Calculated properties

At the DFT-r2SCAN level, a neutral Ni vacancy in NiPd4 (I4/mmm) (Ni-rich) shows a ΔEf of 1.09 eV.
At the r²SCAN+rVV10 level, a neutral S vacancy (VS) in Bi2In4S9 (P2_1/m) (Wyckoff 2e, x = 0.37, y = 0.25, z = 0.26, sulfur-rich growth conditions) shows a ΔEf of 1.98 eV.
At the DFT-r2SCAN level, a neutral Zn vacancy (VZn) in SrZn2 (P6_3/mmc) (6h position, fractional coordinates 0.85, 0.69, 0.25, under zinc-rich conditions) shows a ΔEf of 0.82 eV.
At the DFT-r2SCAN level, a neutral Sb vacancy in LaZnSbO (P4/nmm) (Sb-rich) shows a ΔEf of 1.47 eV.
According to DFT-r2SCAN, a neutral Zn vacancy (VZn) in Zn2SnGeAs4 (I-4) (lattice site 2a (0 0 0), μ_Zn at the Zn-rich limit) has a ΔEf of 2.27 eV.
At the DFT-r2SCAN level, a neutral Gd vacancy in GdVO4 (I41/amd) (Gd-rich) shows a ΔEf of 15.84 eV.
At the DFT-r2SCAN level, a neutral Al vacancy (VAl) in Mo3Al8 (C2/m) (Wyckoff 4i, x = 0.46, y = 0, z = 0.18, aluminum-rich growth) shows a ΔEf of 2.50 eV.
According to DFT-r2SCAN, a neutral Se vacancy (VSe) in Zn2SeS (P3m1) (selenium-rich environment) has a ΔEf of 3.60 eV.
At the DFT-r2SCAN level, a neutral Si vacancy (VSi) in zirconium silicon sulfide (P4/nmm) (silicon-rich environment) shows a ΔEf of 1.91 eV.
According to DFT-r2SCAN, a neutral Cr vacancy (VCr) in Ru2CrSn (Fm-3m) (chromium-rich environment) (remark: ends as Ru on Cr's site beside a vacancy of Ru) has a ΔEf of 2.38 eV.
According to r²SCAN+U, a neutral O vacancy (VO) in La2Mo2O7 (Pnnm) (lattice site 2a (0 0 0), μ_O at the O-rich limit) has a ΔEf of 3.96 eV.
At the DFT-r2SCAN level, a neutral Te vacancy (VTe) in Sc2GeTe (P6_3/mmc) (tellurium-rich environment) shows a ΔEf of 3.80 eV.